Simulation summary

Q: What does PBEsol+D3(BJ) give for CsRb2Br3F6 (space group C2/m, monoclinic) (remark: doubtful: it includes the strain energy of another functional's geometry)?
A: The excess enthalpy over a mechanical mixture of R-3m RbBrF2 and R-3m CsBrF2 is 0.128 meV per atom.